r²SCAN+rVV10 predicts that a slab of hexagonal wurtzite ZnO(0001) in contact on both sides with the N-terminated surface of short-circuited MoN(0001) electrodes (idealized single-domain stack with sharp interfaces, film of 8 cation planes, its in-plane lattice imposed on MoN (NiAs prototype)) (remark: not checked against measurements) has a mean out-of-plane polar cation-anion offset in the bulk of 0.63 Å.

r²SCAN+rVV10 predicts that a zero-bias junction of FE HfO2(001) (Pca2_1) with N-terminated TiN(111) on both sides (d = 8 cation planes, B1-phase TiN strained to be commensurate with the film, one domain, abrupt junctions, P referred to the cubic fluorite parent phase) (remark: not checked against measurements) has a mean out-of-plane polar cation-anion offset in the bulk of 0.29 Å.

r²SCAN+rVV10 gives the TiC(110)/w-AlN(0001)/TiC(110) heterostructure under short-circuit boundary conditions (single-domain film of 8 cation layers, rocksalt TiC strained to the film lattice) (remark: not checked against measurements) a mean out-of-plane polar cation-anion offset in the bulk of 0.59 Å.

r²SCAN+rVV10 gives a shorted capacitor of wurtzite Al0.67Sc0.33N (0001) between Mo(110) electrodes (8 cation planes thick, ordered alloy with zigzag chains of the rarer cation, bcc Mo strained to fit the film, abrupt single-domain model, with Pt in place of the metal of the electrode's first plane at its top interface, polarized away from the top interface) (remark: not checked against measurements) a mean out-of-plane polar cation-anion offset in the bulk of 0.50 Å.